Calculated properties

crystal & symmetry & functional & volume [Å³ per atom] \\
\hline
trigonal AgRbCl$_2$ & P$\bar{3}$m1 & DFT (PBEsol) & 26.2 \\
orthorhombic Ti$_2$MgCaO$_6$ & Imm2 & rigid-ion Morse (force field) & 10.8 \\